DFT results

NeVOF2 (#99) | r2SCAN+rVV10 | cell volume per atom: 11 Å3/atom